K2AgRuF6 in Fm-3m | CHGNet 0.3.0 (machine-learned potential) | volume 17.1 Å3/atom